Computed values

r2SCAN predicts that Hf2Ru3Al in P4/mmm has an electronic DOS at the Fermi energy of 0.33 per eV per atom. r2SCAN gives LaNiAgGe2 in I-4m2, no. 119 an electronic DOS at the Fermi energy of 0.43 per eV per atom. r2SCAN predicts that Ni5Pt in P4/mmm has an electronic DOS at the Fermi energy of 1.30 per eV per atom. r2SCAN gives La12GeSi6 in Im-3, no. 204 an electronic DOS at the Fermi energy of 0.65 per eV per atom. r2SCAN gives AgTeSe2 in I4mm, no. 107 an electronic DOS at the Fermi energy of 0.30 per eV per atom. r2SCAN predicts that ScFePt6 in P4/mmm has an electronic DOS at the Fermi energy of 0.63 per eV per atom. r2SCAN predicts that HfPd6In5 in Cmmm, no. 65 has an electronic DOS at the Fermi energy of 0.32 per eV per atom. r2SCAN predicts that WPt6Cu in P4/mmm has an electronic DOS at the Fermi energy of 0.58 per eV per atom.